clean Ge(001)-2x1, reaction Sn (adatom) + Ge (top layer) → Sn (top layer) + Ge (adatom) (an adatom's exchange into the top layer), 2.56 nm² slab cell / r²SCAN+rVV10 (remark: not checked against measurements) / ΔrE 0.38 eV / reaction energy into the product at the optimal site identified 0.11 eV
the reaction dmbd* → CH3C(CH2)C(CH2)CH2* + H* on Ru(10-15), dmbd: 2,3-dimethylbutadiene / rev-vdW-DF2 (remark: not checked against measurements) / reaction energy for separately adsorbed reactants and products -0.21 eV
H-terminated Si(100)-(2×1), one H per surface dimer atom, reaction Si-H* + SiH3(NSi2H6) → Si-SiH3* + disilazane, lateral cell area: 1.18 nm² / rev-vdW-DF2//r²SCAN+rVV10 (remark: not checked against measurements) / reaction energy to the adsorbed products, relative to the separated reactants -0.09 eV / ΔE, separated reactants → separated products 0.18 eV / by-product desorption energy 0.27 eV
SiH2F* → SiHF* + H* on Ir(111) / r²SCAN+rVV10//rev-vdW-DF2 (remark: not checked against measurements) / reaction energy for separately adsorbed reactants and products -1.27 eV